Simulation summary

We ran r2SCAN on Cu4SiS5 (I-4) and found that its V/N is 17 Å³/atom. When RaAg (Cmcm) is calculated with r2SCAN, the V/N is 39 Å³/atom. When defect chalcopyrite zinc gallium telluride is calculated with r2SCAN+rVV10, the V/N is 30 Å³/atom. When Mg3B4O (R-3m) is calculated with r2SCAN, the V/N is 10 Å³/atom. We ran r2SCAN on Mg8Ti3TaCO7N4 (P63mc) and found that its V/N is 10 Å³/atom. When LaNiGe3 (I4mm) is calculated with r2SCAN, the V/N is 19 Å³/atom. When MgGa2SnN4 (I-42m) is calculated with r2SCAN, the V/N is 13 Å³/atom. We ran r2SCAN on MoGaAl4 (C2221) and found that its V/N is 15 Å³/atom. When Lu4Mo5Re3 (R-3m) is calculated with r2SCAN, the V/N is 19 Å³/atom. We ran r2SCAN+rVV10 on ScSbTe3 (C2/c) and found that its V/N is 33 Å³/atom. We ran r2SCAN+rVV10 on Cd3Sn (I4/mmm) and found that its V/N is 23 Å³/atom. When ordered AuHg0.75Zn0.25 (P4/mmm) is calculated with r2SCAN, the V/N is 19 Å³/atom. When Cu3BSe4 (I-42m) is calculated with HSE06, the V/N is 19 Å³/atom. We ran r2SCAN on Ni6ZrO8 (Fm-3m) and found that its V/N is 12 Å³/atom. We ran r2SCAN on CaTiPd2Bi2 (I-42d) and found that its V/N is 23 Å³/atom. When LiAgBeSiTe4 (I-4) is calculated with r2SCAN+rVV10, the V/N is 27 Å³/atom.